Calculated properties

- Cs2K4WO6 in P-3m1: HSE06 theoretical energy gap 3.16 eV
- CrO(OH) in R3m: a switching path (energies and Berry phases in r²SCAN+rVV10) ideal switching field 4.4 MV/cm
- Li3CrF6 in No. 33: PBE0 net magnetic moment μ 0.00 μ_B/atom
- KNO2F(NO3) in No. 38: r2SCAN formation energy from the elements -0.79 eV atom⁻¹
- nickel diphosphide in No. 58: r2SCAN net magnetic moment μ 0.00 μ_B/atom
- KZn2As2 in No. 164: r²SCAN+rVV10 calculated density 4.62 g cm⁻³, energy above the lowest-energy combination of other phases 57 meV atom⁻¹, cohesive energy 2.48 eV atom⁻¹, total DOS at the Fermi energy 0.46 per eV per atom
- ordered Ga0.5Al0.5Br2 in No. 52: r²SCAN+D4 atomic volume 31.5 A^3/atom
- ZnC5 in P-3m1: r²SCAN+rVV10 formation energy from the elements 0.03 eV atom⁻¹
- K2BaNb3O9 in No. 123: r2SCAN formation energy from the elements -2.92 eV atom⁻¹
- LaPaPd2Si6 in No. 99: r2SCAN (remark: the magnetic order is undecided) maximum local magnetic moment 0.91 μ_B, μ0M 0.00 T, absolute value of the spin polarization at EF 0.0 %, energy of the lowest non-ferromagnetic order relative to the ferromagnetic state -2 meV per magnetic atom
- BiGaO3 in Pmc21: r2SCAN atomic volume 12.9 A^3/atom
- LaSn2 in No. 65: linear response in PBEsol λe-ph 0.52
- TcRh5 in P-6m2: PBEsol square-wire resistivity ρ (w = 8 nm, T = 300 K) 12.9 micro-ohm cm
- YCuW2O8 in No. 13: HSE06 theoretical energy gap 2.45 eV
- MgZnNF in Imma: HSE06 theoretical smallest direct band-gap energy Eg,dir 2.49 eV, calculated density 4.64 g cm⁻³, energy above the lowest-energy combination of other phases 118 meV atom⁻¹
- stannous iodide in No. 62: r²SCAN+rVV10, averaged at 300 K average effective mass of holes 1.249 m_0